With r2SCAN meta-GGA, we obtain for Ta2ZnGa5 in P-4m2 a magnetic moment of 0.00 μ_B/atom.

With r²SCANh, we obtain for K4TaNb3O8F8 in P2/c an enthalpy of formation of -3.16 eV/atom.